According to LDA, Ga4PAs2Sb [Pmm2] has a volume of 22.7 Å³/atom. According to AM05, SrAuZn2Sn [I4mm] has a volume of 22.2 Å³/atom. According to SCAN, Li2Al2Te3Se [C2] has a volume of 28.2 Å³/atom. At the PBEsol level, LiSbSe2 [R-3m] shows a volume of 22.4 Å³/atom.